[PBE0-D3(BJ)] the gas-phase reaction LaCl3(NH3) → LaCl3 + NH3: La-N internuclear distance to the outgoing ligand in the undissociated reactant = 2.603 angstrom, sum of Wiberg-Mayer bond orders to the leaving ligand = 0.41, relaxed bond force constant k_relaxed for the bond that dissociates = 71 N/m, total Bader charge of the departing ligand in the reactant complex = 0.09 e, De (frozen fragment geometries) = 126 kJ mol⁻¹
[PBE0-D3(BJ)] gas-phase reaction LaCp2(NEt2) → LaCp2 + NEt2: La-N internuclear distance to the outgoing ligand in the undissociated reactant = 2.292 angstrom, sum of Wiberg-Mayer bond orders to the leaving ligand = 0.90, relaxed bond force constant k_relaxed for the bond that dissociates = 170 N/m, total Bader charge of the departing ligand in the reactant complex = -0.66 e, De (frozen fragment geometries) = 344 kJ mol⁻¹
[PBE0-D3(BJ)] gas-phase reaction LaCp3(NHMe2) → LaCp3 + HNMe2: La-N internuclear distance to the outgoing ligand in the undissociated reactant = 2.749 angstrom, sum of Wiberg-Mayer bond orders to the leaving ligand = 0.30, relaxed bond force constant k_relaxed for the bond that dissociates = 50 N/m, total Bader charge of the departing ligand in the reactant complex = 0.04 e, De (frozen fragment geometries) = 97 kJ mol⁻¹